{"formula": "W9O25Cl4", "sg": "Pc", "xc": "r2SCAN", "ρ_calc [g/cm3]": 6.10, "decomposition energy ΔEd (compound minus competing phases) [meV per atom]": 2, "cohesive energy (E_coh) [eV per atom]": 6.06}